First-principles data

monoclinic HfO₂, Zr_Hf; DFT-r2SCAN (remark: this charge state isn't settled); net atomic charge of Zr from Bader analysis, defect charge state +2 2.67 e
ZrF₄(1̄11) in the β phase, top Zr atom (originally bonded to 6 F) carrying 1 CH3 (the surface has 1 F fewer), surface unit cell of 1.80 nm²; r²SCAN+rVV10; atoms-in-molecules (AIM) Bader charge of Zr 2.73 e; Q_Bader(ligands, total) -0.46 e; Zr atom outward displacement -0.04 angstrom; minimum Zr-surface bond length 1.98 angstrom; no. of Zr-surface bonds left 5
YAG (Y3Al5O12) in Ia-3d, Zr on Al's site, on the 16a site with 6 O neighbours at a mean 1.92 Å; DFT-r2SCAN; net atomic charge of Zr from Bader analysis, defect charge state +1 2.69 e
ZrF₄(100) in the β phase, top Zr atom (originally bonded to 6 F) carrying 3 Cl (the surface has 3 F fewer), surface unit cell of 1.54 nm²; r²SCAN+rVV10 (remark: a state may be metastable); atoms-in-molecules (AIM) Bader charge of Zr 2.66 e; Q_Bader(ligands, total) -1.81 e; Zr atom outward displacement 0.09 angstrom; minimum Zr-surface bond length 2.10 angstrom; no. of Zr-surface bonds left 4